Computed values

With rev-vdW-DF2, we obtain for the reaction RuF5* + SiH3* → RuF4* + SiH3F* on Ru(0001) (remark: this method missed its lab check; a lower path, on which other bonds change too, may exist; a reactant or product has no intact minimum; further bonds break past the saddle) an energy barrier measured from the isolated adsorbed reactants of 0.87 eV.

Calculations on Al(CH3)3* + MoO2I2* → Al(CH3)3I* + MoO2I* on Mo(110) with optB88-vdW//rev-vdW-DF2 (remark: the same calculation in rev-vdW-DF2 missed its lab check; close to its periodic image, so may depend on the cell's size; only an estimate, as no saddle converged) yield an energy barrier measured from the isolated adsorbed reactants of 1.18 eV.

With r2SCAN+rVV10//rev-vdW-DF2, we obtain for the conversion of adsorbed HCOOH and adsorbed chlorine into adsorbed HCOO and adsorbed HCl on Rh(211) (remark: the same calculation in rev-vdW-DF2 missed its lab check; freeing the products takes more than this barrier; the slab's lower magnetic state isn't used; a reactant or product has no intact minimum) an energy barrier measured from the isolated adsorbed reactants of 0.92 eV.

Calculations on the reaction Me-amd* + H2O* → HMe-amd* + OH* on Ir(111) (HMe-amd: N,N'-dimethylacetamidine, Me-amd: N,N'-dimethylacetamidinate) with RPBE//rev-vdW-DF2 (remark: the top lies below the separated reactants or products) yield an energy barrier measured from the isolated adsorbed reactants of 0.81 eV.